First-principles data

Within HSE06, Ag2In2GaSn3 (C222) (remark: doubtful: it relaxed to a cell whose proportions differ from the given one's by over 8%) is found to have a volume of 23.5 Å³/atom.